First-principles data

Compound	Space group	Theory	Unscreened plasma energy of the conduction electrons [eV]	Lowest of the three principal unscreened plasma energies [eV]	Lowest plasmon energy [eV]	Plasmonic FOM (−Re ε/Im ε) at 633 nm	Solar absorptivity of the opaque material [%]	Visible light transmittance of a 10 nm film [%]
rhombohedral FeCuZn₂	R3̄m	r2SCAN meta-GGA	4.79	3.31	13.25	0.60	31	24